{"compound": "In2Al4As5Bi", "space_group": "P3m1", "system": "-0.75% biaxial strain in the (0001) plane", "method": "OFR2", "E_strained − E_unstrained [meV atom⁻¹]": 1.536, "mean in-plane stress σ_∥ (positive = tensile) [GPa]": -1.061}
{"compound": "tetradymite-type Bi2Te2Se", "system": "-1.5% uniaxial strain along [1-100]", "method": "rVV10", "E_strained − E_unstrained [meV atom⁻¹]": 1.210, "uniaxial stress (tension positive) [GPa]": -0.752}
{"compound": "MgZn4O5", "space_group": "Immm", "system": "+1% biaxial strain in the (001) plane", "method": "PBEsol", "E_strained − E_unstrained [meV atom⁻¹]": 1.739, "mean in-plane stress σ_∥ (positive = tensile) [GPa]": 3.087}
{"compound": "Ir3Si", "space_group": "I4/mcm", "system": "-1% biaxial strain in the (110) plane", "method": "r2SCAN", "E_strained − E_unstrained [meV atom⁻¹]": 5.223, "mean in-plane stress σ_∥ (positive = tensile) [GPa]": -6.102}